{"compound": "Pm-3m Ba3SnO(111) on Pmn21 Cu2HgSiSe4(010)", "method": "r2SCAN+rVV10", "remark": "this method failed a lab check: work of separation", "work of separation W_sep [J m-2]": 1.21}
{"compound": "C2/c Y2GeO5(20-1) on C2/m ZnV2O6(10-1)", "method": "r2SCAN+rVV10", "work of separation W_sep [J m-2]": 1.20, "shortest film–substrate distance [Å]": 1.78, "interface dipole barrier [eV]": -0.91}
{"compound": "orthorhombic PtO2 (010)/zircon-type HfSiO4 (101) junction", "method": "r2SCAN+rVV10", "work of separation W_sep [J m-2]": 1.57, "shortest film–substrate distance [Å]": 2.09, "interface dipole barrier [eV]": 2.85}
{"compound": "cubic LaRu2 (111)/cubic PbTe (111) junction", "method": "r2SCAN+rVV10", "remark": "this method failed a lab check: work of separation", "work of separation W_sep [J m-2]": 2.22}
{"compound": "cubic BaTe (100)/cubic IrP3 (100) junction", "method": "r2SCAN+rVV10", "work of separation W_sep [J m-2]": 0.68, "shortest film–substrate distance [Å]": 2.53, "interface dipole barrier [eV]": -1.41}
{"compound": "rhombohedral Sb2TeSe2 (0001)/trigonal PtS2 (0001) junction", "method": "r2SCAN+rVV10", "work of separation W_sep [J m-2]": 0.29, "shortest film–substrate distance [Å]": 3.48}
{"compound": "zinc-blende AgI (100)/orthorhombic Ca2Si (100) junction", "method": "r2SCAN+rVV10", "work of separation W_sep [J m-2]": 1.33, "shortest film–substrate distance [Å]": 2.51, "interface dipole barrier [eV]": 3.27}
{"compound": "Cu (001)/S-terminated Ti2SC (0001)", "method": "r2SCAN+rVV10", "work of separation W_sep [J m-2]": 2.08, "work of adhesion (limited to the metal's work of cohesion) [J m-2]": 2.08, "Young's contact angle [deg]": 88, "film–substrate separation [Å]": 1.99}